Computed values

compound & space group & case & method & remark & result \\
\hline
ferroelectric orthorhombic hafnium oxide & - & La replacing Hf, spin magnetic moments of 2 and 1 μB in charge states +1 and 0, respectively, metastable in charge state 0 & r2SCAN meta-GGA & the same atoms are lower as another defect; from an extrapolated curve; such values missed their lab check & E$_{rel}$ (q = +1, from the q = 0 geometry) 0.64 eV; Huang-Rhys parameter for charge state +1, from the relaxed geometry of charge state 0 19 \\
HZO & Pc & Ta replacing Hf, net magnetization 1 μB (q = 0), 2 μB (q = -1) & r2SCAN meta-GGA & from an extrapolated curve; such values missed their lab check & E$_{rel}$ (q = -1, from the q = 0 geometry) 0.57 eV; Huang-Rhys parameter for charge state -1, from the relaxed geometry of charge state 0 11 \\
low quartz (silica) & - & C replacing O next to Li at an interstitial site, spin magnetic moments of 2 and 1 μB in charge states +1 and 0, respectively, metastable in charge state +1 & r2SCAN meta-GGA & the pair isn't bound at some charges; from an extrapolated curve; such values missed their lab check & E$_{rel}$ (q = +1, from the q = 0 geometry) 1.00 eV; Huang-Rhys parameter for charge state +1, from the relaxed geometry of charge state 0 18 \\
silicon-I & - & substitutional Ga dopant next to a substitutional Se dopant, net magnetization 0 μB (q = +1), 1 μB (q = 0) & HISS & such values missed their lab check & E$_{rel}$ (q = +1, from the q = 0 geometry) 0.04 eV; Huang-Rhys parameter for charge state +1, from the relaxed geometry of charge state 0 1.9; effective vibrational quantum ħΩ at charge +1 along the generalized coordinate Q between charge states +1 and 0 23 meV; E$_{rel}$ (q = 0, from the q = +1 geometry) 0.04 eV; Huang-Rhys parameter for charge state 0, from the relaxed geometry of charge state +1 1.7; effective vibrational quantum ħΩ at charge 0 along the generalized coordinate Q between charge states +1 and 0 21 meV \\
β-silicon carbide & - & Pt replacing Si, net magnetization 1 μB (q = +1), 2 μB (q = 0) & HSE06 hybrid DFT & the spin is unsure; such values missed their lab check & E$_{rel}$ (q = +1, from the q = 0 geometry) 0.29 eV; Huang-Rhys parameter for charge state +1, from the relaxed geometry of charge state 0 4.4; effective vibrational quantum ħΩ at charge +1 along the generalized coordinate Q between charge states +1 and 0 55 meV; E$_{rel}$ (q = 0, from the q = +1 geometry) 0.31 eV; Huang-Rhys parameter for charge state 0, from the relaxed geometry of charge state +1 4.5; effective vibrational quantum ħΩ at charge 0 along the generalized coordinate Q between charge states +1 and 0 58 meV \\
α-alumina & R$\bar{3}$c & As replacing O, net magnetization 0 μB (q = +1), 1 μB (q = 0) & HISS & a lower electronic state was found; such values missed their lab check & E$_{rel}$ (q = +1, from the q = 0 geometry) 1.82 eV; E$_{rel}$ (q = 0, from the q = +1 geometry) 2.75 eV \\
monoclinic gallium oxide & - & Li replacing Ga next to H at an interstitial site, Ga site, CN = 4 (O), d$_{avg}$ = 1.84 Å, M = 2 μB (q = +1), 1 μB (q = 0) & HSE06 hybrid DFT & such values missed their lab check & E$_{rel}$ (q = +1, from the q = 0 geometry) 1.12 eV; Huang-Rhys parameter for charge state +1, from the relaxed geometry of charge state 0 26; effective vibrational quantum ħΩ at charge +1 along the generalized coordinate Q between charge states +1 and 0 37 meV; E$_{rel}$ (q = 0, from the q = +1 geometry) 1.26 eV; Huang-Rhys parameter for charge state 0, from the relaxed geometry of charge state +1 27; effective vibrational quantum ħΩ at charge 0 along the generalized coordinate Q between charge states +1 and 0 42 meV \\
β-silicon nitride & - & Mg replacing Si next to Si on the N site, 3-fold Si-coordinated N site, mean distance 1.73 Å, total magnetic moment 1 μB for q = 0 and 0 μB for q = -1, metastable configuration for q = -1 & DD-r2SCAN & such values missed their lab check & E$_{rel}$ (q = 0, from the q = -1 geometry) 0.91 eV; Huang-Rhys parameter for charge state 0, from the relaxed geometry of charge state -1 17; effective vibrational quantum ħΩ at charge 0 along the generalized coordinate Q between charge states 0 and -1 44 meV; E$_{rel}$ (q = -1, from the q = 0 geometry) 0.90 eV; Huang-Rhys parameter for charge state -1, from the relaxed geometry of charge state 0 17; effective vibrational quantum ħΩ at charge -1 along the generalized coordinate Q between charge states 0 and -1 45 meV \\
alpha-gallium nitride & - & B replacing Ga next to Be replacing Ga, net magnetization 1 μB (q = 0), 0 μB (q = -1) & DD-r2SCAN & the pair isn't bound at some charges; from an extrapolated curve; such values missed their lab check & E$_{rel}$ (q = 0, from the q = -1 geometry) 1.23 eV; Huang-Rhys parameter for charge state 0, from the relaxed geometry of charge state -1 28 \\